DFT results

* orthorhombic Ti₃Sn₂O₁₀ in Cmm2, no. 35: hybrid DFT (HSE06) calculated least direct gap 3.42 eV
* BiInSe in Pnma: r2SCAN+rVV10 electron mass in the lightest direction 0.11 mₑ, electron mass in the heaviest direction 0.19 mₑ, electrons' distance to the next band at their edge 0.77 eV, electrons' least distance to the next band, among the states near their edge 0.59 eV, distance from the electrons' edge to the other spin's 0.00 eV, hole mass in the lightest direction 0.54 mₑ
* ilmenite NaBiO₃: AMSET without the carriers' screening of phonons (r2SCAN's bands fitted to HSE06's, with spin-orbit coupling) share of polar phonons in the pure crystal's scattering of electrons at 900 K 98 %, ratio of the best axis's peak power factor with electrons at 900 K by AMSET to the worst axis's at that doping 1.6, peak power factor with electrons at 900 K by AMSET along the best axis 2.8 μW/(cm K²), conductivity with 10¹⁹ electrons per cm³ at 900 K by AMSET 14 S/cm, mobility with 10¹⁹ electrons per cm³ at 900 K by AMSET 8 cm²/(V s)
* tetragonal Ti₅GeSb₂ in I4/mcm, no. 140: DFT (r2SCAN) bulk modulus 130 GPa
* (102)-oriented tetragonal Ga₄SnAs₂Se surface in I4̄2m, no. 121: r2SCAN+rVV10 surface energy 0.74 J/m2
* tetragonal MgBeTe₂ in I4̄2d, no. 122: PBEsol, with the gap widened to HSE06's electronic permittivity with the gap widened to HSE06's 6.0, static permittivity with the gap widened to HSE06's 8.3
* rhombohedral LaWN₃ in R3c, no. 161: HSE06 with spin-orbit coupling overall share of the valence edge's spins on one axis in HSE06 99 %, valley splitting of the valence edge in HSE06 0.000 meV, share of Rashba's pattern in the valence edge's spins in HSE06 53 %
* pseudobrookite-type CoTi₂O₅, compare: mixture: PBEsol against the same mixture relaxed again energy in PBEsol above the mixture of its competing phases 5 meV per atom